First-principles data

MoCrO6 (space group P4/mmm); SevenNet-l3i5 (machine-learned potential); C44: 33.80 GPa; ν_VRH: 0.294; v_L (polycrystal): 8.239 km/s; transverse elastic wave velocity in the polycrystal: 4.448 km/s; Debye temperature (elastic): 619.4 K
Mn2MgGeO6 (space group R3); MACE-MPA-0 (machine-learned potential) (remark: not the ground state); C44: 62.34 GPa; ν_VRH: 0.303; v_L (polycrystal): 7.345 km/s; transverse elastic wave velocity in the polycrystal: 3.904 km/s; Debye temperature (elastic): 593.2 K
Ca2TlKBr6 (space group R3); PET-OMAD-S (machine-learned potential); C44: 9.23 GPa; ν_VRH: 0.346; v_L (polycrystal): 2.820 km/s; transverse elastic wave velocity in the polycrystal: 1.370 km/s; Debye temperature (elastic): 141.5 K
Mn6CN2 (space group P-31m); DFT-r2SCAN (remark: doubtful); C44: 111.8 GPa; M_orb for the most magnetic atomic species: 0.013 Bohr magnetons; ν_VRH: 0.256; v_L (polycrystal): 6.815 km/s; transverse elastic wave velocity in the polycrystal: 3.903 km/s; Debye temperature (elastic): 597.8 K
PbCaBa (space group P4/nmm); PET-OMat-S (machine-learned potential); C44: 11.64 GPa; ν_VRH: 0.258; v_L (polycrystal): 2.840 km/s; transverse elastic wave velocity in the polycrystal: 1.623 km/s; Debye temperature (elastic): 156.1 K
ordered Nb0.8Ta0.2C (space group I4/m); PET-OMat-S (machine-learned potential); C44: 124.1 GPa; ν_VRH: 0.269; v_L (polycrystal): 7.503 km/s; transverse elastic wave velocity in the polycrystal: 4.220 km/s; Debye temperature (elastic): 621.3 K
Zn2Pt2Sm (space group P4/mmm); MACE-MPA-0 (machine-learned potential); C44: 38.21 GPa; ν_VRH: 0.359; v_L (polycrystal): 3.537 km/s; transverse elastic wave velocity in the polycrystal: 1.658 km/s; Debye temperature (elastic): 208.2 K
NbZn2Ge (space group P4/mmm); PET-MAD-S 1.6 (machine-learned potential); C44: 69.96 GPa; ν_VRH: 0.299; v_L (polycrystal): 4.936 km/s; transverse elastic wave velocity in the polycrystal: 2.641 km/s; Debye temperature (elastic): 354.6 K
Gd3Ag3Si2Ge (space group P-62m); PET-OMat-S (machine-learned potential); C44: 58.56 GPa; ν_VRH: 0.271; v_L (polycrystal): 4.050 km/s; transverse elastic wave velocity in the polycrystal: 2.269 km/s; Debye temperature (elastic): 272.2 K
Ac2SiI2 (space group P-3m1), on the lattice of Ac2SiBr2; rev-vdW-DF2; C44: 34.20 GPa; ν_VRH: 0.334
NbLa2KO6 (space group R3); MACE-MPA-0 (machine-learned potential); C44: 29.05 GPa; ν_VRH: 0.303; v_L (polycrystal): 4.895 km/s; transverse elastic wave velocity in the polycrystal: 2.602 km/s; Debye temperature (elastic): 337.8 K
Co6SrAs2 (space group P4/mmm); PET-OMat-S (machine-learned potential); C44: 47.74 GPa; ν_VRH: 0.343; v_L (polycrystal): 4.241 km/s; transverse elastic wave velocity in the polycrystal: 2.072 km/s; Debye temperature (elastic): 281.1 K